## Nb2In4Ga (P4/mbm)
r²SCAN results
bulk elastic modulus: 105 GPa

## orthorhombic NbMoBC (Cmcm)
r²SCAN results
ΔHf: -0.63 eV per atom

## trigonal Li₂Te₇ (P3̄m1)
HSE results
calculated E_gap: 0.00 eV

## triclinic Sc₂Ti₆WN₉ (P1), neutral vacancy on the N sublattice (V(N)), nitrogen-rich environment
r²SCAN results
E_form: 0.86 eV

## orthorhombic Pb₂TiS₄(001) slab (Pbam)
r²SCAN+rVV10 results
γ_surf: 0.41 J/m^2

## TaIr3PtAu (C2/m)
r²SCAN results
modulus of rigidity (G): 107 GPa
elastic modulus: 285 GPa

## cubic Sr₂HfSiO₆(110) slab (Fm3̄m)
r²SCAN results
γ_surf: 1.63 J/m^2

## orthorhombic RhGeO₄ (Cmmm)
r²SCAN results
calculated E_gap: 0.00 eV

## ZnAl2SnN4 (I-4), interstitial H
r²SCAN results
remark: may include the filling of a band
binding energy Eb of one inserted H atom: -1.93 eV

## rhombohedral Sc₂MgC (R3̄m)
r²SCAN results
density: 2.67 g/cm3
ΔE vs. competing phases: 102 meV/atom
cohesive energy Ec: 4.69 eV per atom
density of states at the Fermi energy: 0.41 per eV per atom

## tetragonal BeGeSb₂ (I4̄2d)
r²SCAN+rVV10 results
net magnetic moment μ: 0.00 μB/atom

## tetragonal CaSiAs₂ (I4̄2d)
HSE06 with spin-orbit coupling where it matters, averaged at 300 K, over all directions results
average hole effective mass (HSE06): 0.32 m_e